First-principles data

r²SCAN predicts that ordered ScIn1.5Al0.5 in Cmmm has a DOS at EF of 0.48 per eV per atom. r²SCAN predicts that GaZn6 in R-3 has a DOS at EF of 0.23 per eV per atom. r²SCAN predicts that Ca2Au3InAl4 in P-4m2 has a DOS at EF of 0.41 per eV per atom. r²SCAN predicts that Rh20La6P13 in P-3 has a DOS at EF of 0.65 per eV per atom. r²SCAN gives Ga2CuSr3 in Pnma a DOS at EF of 0.74 per eV per atom. r²SCAN predicts that ZnPtCo2Sc4 in R-3m has a DOS at EF of 0.49 per eV per atom. r²SCAN gives Pt2Pd3Sr8 in Cmmm a DOS at EF of 0.15 per eV per atom. r²SCAN gives PtY2Se in Cmcm a DOS at EF of 0.64 per eV per atom. r²SCAN gives MgBi3Ba4O12 in Im-3m a DOS at EF of 0.084 per eV per atom. r²SCAN gives ordered BaSn0.5Ge0.5 in P2_1/m a DOS at EF of 0.25 per eV per atom. r²SCAN gives Pd6MnCa in P4/mmm a DOS at EF of 0.77 per eV per atom. r²SCAN predicts that Pt5MgGe in P4/mmm has a DOS at EF of 0.60 per eV per atom.